Compound & Space group & Functional & Modulus of elasticity in shear [GPa] & Young modulus [GPa] & Poisson's ratio (μ) & ρ [g cm⁻³] & Bulk modulus (K) [GPa] & A^U \\
\hline
GaSc$_3$N & Cmcm & r2SCAN meta-GGA & 77.9 & 188 & 0.21 & 4.29 & 107 & 0.09 \\
C$_{16}$H$_{18}$CuN$_4$O$_{12}$ & P$\bar{1}$ & r²SCAN+rVV10 & 12.3 & 32.2 & 0.30 & 1.95 & 19.8 & 8.5 \\
AuPd$_2$Zr$_2$ & Cmcm & r2SCAN meta-GGA & 49.8 & 134 & 0.35 & 10.7 & 150 & 0.20 \\
Sc2V2Ge2C & I4/mmm & r2SCAN meta-GGA & 82.6 & 202 & 0.22 & 5.24 & 121 & 0.45 \\
V$_3$TiGe$_2$C$_2$ & P3m1 & r2SCAN meta-GGA & 109 & 274 & 0.26 & 6.35 & 187 & 0.51 \\
Al$_2$NiFe & P4/mmm & r2SCAN meta-GGA & 102 & 245 & 0.21 & 5.88 & 140 & 0.68 \\
Al$_8$AuRh$_2$ & C2/m & r2SCAN meta-GGA & 59.8 & 156 & 0.31 & 6.08 & 133 & 0.21 \\
M'-fergusonite erbium orthotantalate & - & r2SCAN meta-GGA & 78.6 & 203 & 0.29 & 9.53 & 155 & 0.41 \\